We ran r²SCAN ΔSCF on a hydroxyl's O at interstitial H (charge -1; with two electrons trapped on metals) in amorphous In-Zn-O with In:Zn = 1:2 (remark: a learned potential made the glass; most sites may ionize in a larger cell; some sites include a lasting rearrangement of the glass; most sites are probably less stable than at charge +1) and found that its 1-sigma scatter of the oxygen 1s core-electron binding energy shift (ΔCEBE) across 8 sites is 0.57 eV.